DFT results

Within PET-MAD-S 1.6 (machine-learned potential), Hg2SrBaSb2 in P-3m1 is found to have a formation energy of -0.7 eV/atom.

Within rVV10, Zr2Sn2S7Se in P3m1 (remark: without LO-TO splitting) is found to have a highest zone-center phonon frequency of 328 cm-1.

TiMnCo6 in P4/mmm was studied in BEEF-vdW (remark: doubtful), where its formation energy equals -0.1 eV/atom.

ScPt6Ag in P4/mmm was studied in HSE06 (remark: without LO-TO splitting), where its highest zone-center phonon frequency equals 248 cm-1.

Within PBEsol, AgYSrSe3 in Cmcm is found to have a theoretical band gap of 1.3 eV.

Within PBEsol, Pb2ScNbO6 in C2/m is found to have an onset of strong absorption (10 per μm) of 3.194 eV, a reflectance at 589 nm of 24.80 %, a refractive index at 589 nm of 2.984, an extinction coefficient at 589 nm of 0.000, a refractive index at 193 nm of 2.345 and an extinction coefficient at 193 nm of 2.113.

C3Cl3N3 in C2/c was studied in HSE06+D3(BJ), where its formation energy equals 0.0 eV/atom.

Within PBEsol, SnSc3 in Pm-3m is found to have a formation energy of -0.5 eV/atom.

Within rVV10, C10H12Sb2O4 in P-1 is found to have a volume of 12 Å³/atom.

GaPd6Ba2As in R-3m (-1.5% uniaxial strain along [0001], other dimensions held) was studied in OFR2, where its theoretical band gap equals 0.0 eV.

Within GFN1-xTB (tight binding), molybdenum(IV) selenide in P-6m2 (at 4 GPa) (remark: doubtful: it relaxed to a cell whose proportions differ from the given one's by over 8%) is found to have a volume of 19 Å³/atom.

Within r²SCAN, Ir2CoMn13 in P4/mmm (remark: doubtful: it relaxed to a cell whose proportions differ from the given one's by over 8%) is found to have a net magnetic moment of 3.4 μB/atom.

Al2YInN4 in P3m1 (-3% biaxial strain in the (0001) plane) was studied in M06-2X, where its theoretical smallest direct gap equals 5.174 eV.

Within PBEsol+D3(BJ), In2LiF6 in P321 (remark: doubtful: it includes the strain energy of another functional's geometry) is found to have a formation energy of -2.4 eV/atom.

HfSrN2O8 in P-3 was studied in PBEsol, where its hole mass (harmonic mean over directions) equals 1.632 m_e.

Mn2ZrP2 in I4/mmm was studied in PBEsol+SOC, where its theoretical band gap equals 0.0 eV.

WSc2 in I4/mmm (on the lattice of U2W) was studied in HSE03, where its theoretical band gap equals 0.0 eV.

Within WC, ZnHgSTe in R3m is found to have a volume of 27 Å³/atom.

Within r²SCAN, InYOS2 in P4/nmm (remark: doubtful) is found to have a hole mass (harmonic mean over directions) of 0.765 m_e.

InGaNAs in Pmm2 was studied in r²SCAN, where its theoretical band gap equals 0.0 eV.

Mo4Ti3 in I4/mmm was studied in PBEsol, where its bulk modulus equals 186 GPa.

PtTa7 in I4/mmm was studied in r²SCAN, where its volume equals 18 Å³/atom.

Within rSCAN, ScAgSe2 in P3m1 (remark: doubtful: it includes the strain energy of another functional's geometry) is found to have a formation energy of -1.3 eV/atom.

KGaGeO4 in I-4 (I-4 order with 33% unlike pairs) was studied in r²SCAN, where its volume equals 16 Å³/atom.